Simulation summary

formula	symmetry	system	theory	remark	result
Mo₃Al	Pm3̄n	Au impurity, chemical potentials bounded by the elemental phases or spontaneous vacancy formation, competing compounds not considered	PBEsol on r2SCAN geometries	the same calculation in r2SCAN missed its lab check; this route is in doubt	activation energy for Mo-vacancy-mediated diffusion at equilibrium under Mo-rich conditions, referenced to the most stable site 6.76 eV; equilibrium Ea for Mo-vacancy-assisted diffusion from the ground-state site, Al-rich 5.28 eV
molybdenum phosphide (MoP)	P6̄m2	Sc impurity, chemical potentials bounded by the elemental phases or spontaneous vacancy formation, competing compounds not considered	optB86b-vdW on r2SCAN geometries	the same calculation in r2SCAN missed its lab check; this route is in doubt	activation energy for Mo-vacancy-mediated diffusion at equilibrium under Mo-rich conditions, referenced to the most stable site 6.11 eV; equilibrium Ea for Mo-vacancy-assisted diffusion from the ground-state site, P-rich 4.74 eV